Relaxed structures from a DFT study of the reaction Ge-O-H* + AlMe3 → Ge-O-AlMe2* + CH4 (next cycle's ligand exchange; following O-H* + GeCl4 → O-GeCl3* + HCl and then O-GeCl3* + H2O → O-GeCl2(OH)* + HCl and then O-GeCl2(OH)* + H2O → O-GeCl(OH)2* + HCl and then O-GeCl(OH)2* + H2O → O-Ge(OH)3* + HCl; the grafted Ge is bonded to one O of the surface) on α-cristobalite SiO2(101) with 4.9 single silanols per nm²

They can include metastable forms, forms that only their symmetry keeps from distorting, and reference structures, such as a clean host or a free molecule. Many lattices were held, and may come from another functional. Learned potentials proposed many of the starting structures, and made any amorphous part.

A slab (1 Al, 2 C, 1 Ge, 23 H, 67 O and 32 Si atoms), relaxed in r2SCAN+rVV10 with the first 40 atoms held:
126
Lattice="12.8567 0 0 -2.0524 12.6918 0 0 0 27.5" pbc="T T F"
H 7.08 2.814 6
H 3.353 5.987 6
H -0.375 9.16 6
H 8.755 12.333 6
H 1.73 0.184 6.474
H 10.859 3.357 6.474
H 7.132 6.53 6.474
H 3.405 9.703 6.474
O 5.86 1.102 7.332
O 2.133 4.275 7.332
O 11.262 7.448 7.332
O 7.535 10.621 7.332
Si 6.589 2.542 7.355
Si 2.862 5.715 7.355
Si -0.866 8.888 7.355
Si 8.264 12.061 7.355
Si 2.254 0.294 7.843
O 9.266 0.518 7.774
Si 11.383 3.467 7.843
O 5.539 3.691 7.774
Si 7.656 6.64 7.843
O 1.812 6.864 7.774
Si 3.929 9.813 7.843
O 10.942 10.037 7.774
O 0 2.816 7.898
O 9.129 5.989 7.898
O 5.402 9.162 7.898
O 1.675 12.335 7.898
Si 5.232 0.017 8.345
O 2.383 1.84 8.29
Si 1.505 3.19 8.345
O 11.512 5.013 8.29
Si 10.634 6.363 8.345
O 7.785 8.186 8.29
Si 6.907 9.536 8.345
O 4.058 11.358 8.29
O 7.806 2.577 8.414
O 4.078 5.75 8.414
O 0.351 8.923 8.414
O 9.48 12.096 8.414
Si 9.105 1.719 8.848
Si 10.774 11.236 8.848
O 10.41 2.67 8.869
Si 5.383 4.897 8.85
O 6.682 5.854 8.863
Si 1.651 8.064 8.855
O 2.952 9.025 8.866
O -0.773 12.187 8.87
O 1.548 3.799 9.842
O 10.68 7.018 9.818
O 6.953 10.213 9.808
O 5.199 0.6 9.856
O 8.882 1.143 10.341
O 1.481 7.464 10.346
O 10.514 10.64 10.324
O 5.237 4.34 10.358
O 9.345 5.276 11.231
O 5.519 8.508 11.165
Si 6.315 9.911 11.249
Si 0.947 3.564 11.321
Si 10.061 6.727 11.273
Si 4.637 0.441 11.362
O 0.204 2.13 11.355
O 1.787 11.744 11.542
O -0.095 4.756 11.648
O 8.993 7.883 11.639
O 5.272 11.086 11.643
O 3.685 1.685 11.734
Si 9.496 1.31 11.831
Si 11.095 10.781 11.826
O 10.96 0.657 11.91
Si 5.785 4.581 11.866
Si 1.998 7.673 11.869
O -0.292 10.121 11.875
O 7.244 3.931 12.086
O 3.483 7.065 12.075
O 5.916 6.15 12.238
O 2.115 9.239 12.235
O 9.61 2.858 12.262
Si 5.016 7.486 12.325
O -1.594 12.331 12.251
O 5.913 0.503 12.37
Si 12.471 1.013 12.373
O 2.123 3.651 12.432
Si 8.798 4.252 12.369
O 11.237 6.782 12.382
O 7.48 9.918 12.366
Si 1.169 10.537 12.437
Si 5.137 12.287 12.7
O 8.509 0.493 12.831
Si 3.476 2.862 12.838
Si -0.314 5.909 12.767
O 0.977 6.881 12.843
Si 8.784 9.038 12.756
O 10.082 10 12.824
O 4.74 3.862 12.854
O 9.009 4.926 13.834
O 5.203 8.242 13.765
O 12.537 1.586 13.884
O 1.098 10.868 13.997
H 9.905 4.872 14.198
O -0.693 5.242 14.204
H 6.088 8.168 14.156
O 8.389 8.377 14.19
H 4.865 10.596 14.201
O 4.83 11.568 14.184
O 3.276 2.29 14.336
H 8.826 7.558 14.445
H 0.136 1.005 14.521
H -0.181 4.483 14.503
H 3.968 1.686 14.713
H 2.059 1.182 14.985
H 7.105 2.033 14.956
O 4.535 0.199 15.35
O 1.693 0.323 15.291
Ge 1.024 11.939 15.39
C 7.278 1.396 15.834
Al 4.142 12.467 15.792
H 8.354 1.197 15.875
H 3.788 10.027 16.609
H 7.032 2.011 16.708
O 0.78 10.951 16.807
H 1.568 10.436 17.018
C 4.225 10.947 17.028
H 5.256 10.689 17.298
H 3.705 11.148 17.971

A slab (1 Al, 2 C, 1 Ge, 23 H, 67 O and 32 Si atoms), relaxed in r2SCAN+rVV10 with the first 40 atoms held:
126
Lattice="12.8567 0 0 -2.0524 12.6918 0 0 0 27.5" pbc="T T F"
H 7.08 2.814 6
H 3.353 5.987 6
H -0.375 9.16 6
H 8.755 12.333 6
H 1.73 0.184 6.474
H 10.859 3.357 6.474
H 7.132 6.53 6.474
H 3.405 9.703 6.474
O 5.86 1.102 7.332
O 2.133 4.275 7.332
O 11.262 7.448 7.332
O 7.535 10.621 7.332
Si 6.589 2.542 7.355
Si 2.862 5.715 7.355
Si -0.866 8.888 7.355
Si 8.264 12.061 7.355
Si 2.254 0.294 7.843
O 9.266 0.518 7.774
Si 11.383 3.467 7.843
O 5.539 3.691 7.774
Si 7.656 6.64 7.843
O 1.812 6.864 7.774
Si 3.929 9.813 7.843
O 10.942 10.037 7.774
O 0 2.816 7.898
O 9.129 5.989 7.898
O 5.402 9.162 7.898
O 1.675 12.335 7.898
Si 5.232 0.017 8.345
O 2.383 1.84 8.29
Si 1.505 3.19 8.345
O 11.512 5.013 8.29
Si 10.634 6.363 8.345
O 7.785 8.186 8.29
Si 6.907 9.536 8.345
O 4.058 11.358 8.29
O 7.806 2.577 8.414
O 4.078 5.75 8.414
O 0.351 8.923 8.414
O 9.48 12.096 8.414
Si 5.382 4.896 8.846
Si 1.647 8.063 8.848
Si 10.774 11.238 8.844
Si 9.105 1.718 8.851
O 10.41 2.671 8.867
O 6.682 5.852 8.865
O 2.952 9.019 8.869
O -0.773 12.188 8.869
O 5.237 0.629 9.844
O 1.558 3.797 9.842
O 10.679 7.015 9.82
O 6.951 10.176 9.828
O 8.897 1.142 10.345
O 5.215 4.328 10.347
O 1.436 7.451 10.328
O 10.521 10.647 10.321
O 9.348 5.276 11.236
Si 4.667 0.405 11.337
O 0.182 2.119 11.321
Si 0.95 3.538 11.313
Si 10.068 6.725 11.282
O 5.549 8.5 11.253
Si 6.353 9.903 11.299
O 1.835 11.683 11.398
O 3.669 1.611 11.732
O -0.083 4.73 11.657
O 9.01 7.881 11.664
O 5.335 11.095 11.689
Si 9.484 1.309 11.847
Si 1.988 7.634 11.836
O -0.267 10.127 11.846
Si -1.736 10.793 11.812
Si 5.775 4.548 11.85
O 10.951 0.649 11.951
O 7.238 3.9 12.037
O 3.462 6.985 11.983
O 2.128 9.196 12.216
O -1.571 12.343 12.242
O 9.621 2.865 12.26
O 5.889 6.109 12.252
Si 4.976 7.439 12.328
Si 1.217 10.528 12.347
O 5.888 0.45 12.4
Si 12.472 1.013 12.363
O 2.122 3.588 12.432
Si 8.782 4.242 12.353
O 11.255 6.76 12.38
O 7.528 9.887 12.406
Si 3.48 2.802 12.818
O 4.745 3.799 12.835
Si -0.305 5.882 12.771
O 0.983 6.864 12.847
Si 8.853 9.034 12.8
O 10.131 10.024 12.828
Si 5.135 12.264 12.785
O 8.481 0.535 12.853
O 8.912 4.912 13.829
O 5.098 8.159 13.784
O 12.591 1.617 13.864
O 1.207 10.958 13.885
H 9.805 4.987 14.192
O -0.646 5.212 14.216
O 3.292 2.243 14.331
O 8.734 8.398 14.28
O 4.807 11.629 14.257
H -0.276 4.34 14.394
H 8.281 7.553 14.364
H 5.18 10.759 14.442
H 0.158 1.029 14.513
H 4.439 7.938 14.456
H 4.019 1.718 14.729
H 2.69 8.868 14.851
H 2.119 1.135 14.993
H 3.276 12.377 15.18
O 1.745 0.296 15.345
Ge 1.025 11.851 15.381
O 4.542 0.14 15.539
H 2.471 7.23 15.529
C 2.581 8.291 15.775
H 3.493 8.414 16.376
O 0.76 10.677 16.607
Al 1.055 8.997 16.769
H -0.039 6.946 17.85
C -0.053 8.026 18.021
H -1.093 8.363 17.982
H 0.291 8.194 19.049
